{"compound": "Al3AsSe3", "space_group": "Cm", "system": "at 300 K", "method": "r2SCAN+rVV10", "cubic forces at classical thermal displacements percent of harmonic": 17, "four phonon percent of heat carrying phonons scattering": 13, "tunnelling percent of conductivity": 0.00}
{"compound": "Ba2TaAs3", "space_group": "Cmcm", "system": "at 300 K", "method": "r2SCAN+rVV10", "cubic forces at classical thermal displacements percent of harmonic": 18, "four phonon percent of heat carrying phonons scattering": 6, "tunnelling percent of conductivity": 4}
{"compound": "CrSn(PO4)2", "space_group": "P2_1/m, #11", "system": "300 K", "method": "r2SCAN+U", "cubic forces at classical thermal displacements percent of harmonic": 13, "four phonon percent of heat carrying phonons scattering": 10, "tunnelling percent of conductivity": 6}
{"compound": "spinel ZnSc2S4", "system": "600 K", "method": "DFT (r2SCAN)", "cubic forces at classical thermal displacements percent of harmonic": 26, "four phonon percent of heat carrying phonons scattering": 11, "tunnelling percent of conductivity": 9}
{"compound": "Gd3(BO3)2F3", "space_group": "C2/c, #15", "system": "600 K", "method": "DFT (r2SCAN)", "cubic forces at classical thermal displacements percent of harmonic": 18, "four phonon percent of heat carrying phonons scattering": 15, "tunnelling percent of conductivity": 45}
{"compound": "LuY15O24", "space_group": "C2, #5", "system": "600 K", "method": "DFT (r2SCAN)", "cubic forces at classical thermal displacements percent of harmonic": 20, "four phonon percent of heat carrying phonons scattering": 4, "tunnelling percent of conductivity": 16}
{"compound": "B20 RuGe", "space_group": "P213", "system": "at 600 K", "method": "DFT (r2SCAN)", "cubic forces at classical thermal displacements percent of harmonic": 20, "four phonon percent of heat carrying phonons scattering": 9, "tunnelling percent of conductivity": 5}
{"compound": "Mn2GaCr3Se8", "space_group": "R-3m, #166", "system": "600 K", "method": "DFT (r2SCAN)", "cubic forces at classical thermal displacements percent of harmonic": 25, "four phonon percent of heat carrying phonons scattering": 10, "tunnelling percent of conductivity": 7}
{"compound": "Tm2OS2", "space_group": "P2_1/c, #14", "system": "300 K", "method": "DFT (r2SCAN)", "cubic forces at classical thermal displacements percent of harmonic": 15, "four phonon percent of heat carrying phonons scattering": 5, "tunnelling percent of conductivity": 6}
{"compound": "Ca2Mg(BO3)2", "space_group": "C2/m, #12", "system": "300 K", "method": "DFT (r2SCAN)", "cubic forces at classical thermal displacements percent of harmonic": 13, "four phonon percent of heat carrying phonons scattering": 17, "tunnelling percent of conductivity": 15}
{"compound": "BaW2O6", "space_group": "C2/m, #12", "system": "300 K", "method": "r2SCAN+U", "cubic forces at classical thermal displacements percent of harmonic": 16, "four phonon percent of heat carrying phonons scattering": 8, "tunnelling percent of conductivity": 6}
{"compound": "FeInF6", "space_group": "R-3, #148", "system": "600 K", "method": "r2SCAN+U", "cubic forces at classical thermal displacements percent of harmonic": 29, "four phonon percent of heat carrying phonons scattering": 23, "tunnelling percent of conductivity": 19}
{"compound": "Te4O9", "space_group": "R-3, #148", "system": "300 K", "method": "r2SCAN+rVV10", "cubic forces at classical thermal displacements percent of harmonic": 14, "four phonon percent of heat carrying phonons scattering": 8, "tunnelling percent of conductivity": 12}
{"compound": "MgZn4Se5", "space_group": "P3m1, #156", "system": "300 K", "method": "DFT (r2SCAN)", "cubic forces at classical thermal displacements percent of harmonic": 22, "four phonon percent of heat carrying phonons scattering": 15}
{"compound": "BeCdGe2P4", "space_group": "I-4, #82", "system": "600 K", "method": "DFT (r2SCAN)", "cubic forces at classical thermal displacements percent of harmonic": 22, "four phonon percent of heat carrying phonons scattering": 13, "tunnelling percent of conductivity": 1}
{"compound": "CaPdTe", "space_group": "P6_3/mmc, #194", "system": "300 K", "method": "DFT (r2SCAN)", "cubic forces at classical thermal displacements percent of harmonic": 26, "four phonon percent of heat carrying phonons scattering": 25, "tunnelling percent of conductivity": 10}